Simulation summary

Pb<sub>4</sub>CdS<sub>3</sub>Se<sub>2</sub> (R3m), (11-20) facet, 4.2 Å thick by PBEsol → ionization potential 4.9 eV
CaO2 (Pna21), (010) surface, 5.4 Å film by r2SCAN → ionization potential 3.3 eV
InGaAlP<sub>3</sub> (Cc), (010) facet, 5.9 Å thick by r2SCAN → ionization potential 5.5 eV
GaBNP (C2/m), sheet, 3 layers by LDA → ionization potential 5.8 eV
SrTcO3, (110) film, about 10 Å thick (on the ordered crystal's own axes), with S for the outermost O by WC → ionization potential 4.0 eV
silver tetrachloroaurate, 2D sheet by r2SCAN+D3(BJ)-ATM → ionization potential 7.1 eV
MgCuP (P4/nmm), (001) facet, 12.2 Å thick by HSE06 → ionization potential 3.3 eV
MgCd<sub>4</sub>SeTe<sub>4</sub> (Cm), (010) facet, 6.8 Å thick by TM → ionization potential 5.5 eV
RbNbCl<sub>6</sub> (R-3m), (11-20) facet, 14.4 Å thick by r2SCAN+rVV10 → ionization potential 7.6 eV
MnPt<sub>2</sub>Se<sub>6</sub>, 2D sheet by r2SCAN → ionization potential 5.7 eV
orthorhombic RbK2I3(1 0 0) slab (Immm), d_slab = 10.0 Å by vdW-DF3-opt1 → ionization potential 5.4 eV
SrSnF<sub>6</sub> (Fm-3m), (001) facet, 8.7 Å thick by PBEsol → ionization potential 9.3 eV